[r²SCAN+rVV10] PdSe2(001) [Pbca] on a Ge(110) [Fd-3m] substrate, lattice match 2: separation work = 0.698 J/m², closest atomic contact across the interface = 2.53 angstrom, interfacial dipole shift = 0.194 eV
[r²SCAN+rVV10] P63/mmc Ti2GaC(0001) on Pnma PtSi(100): separation work = 4.42 J/m², closest atomic contact across the interface = 2.38 angstrom, work function difference (film minus the substrate) = -0.281 eV